Calculated properties

| Compound | Space group | Theory | Density of electronic states g(E) within roughly 0.2 eV on either side of the Fermi level [states/eV per atom] |
|---|---|---|---|
| S4 Te2 Zr3 | P3m1, no. 156 | v2-sregTM | 0.244 |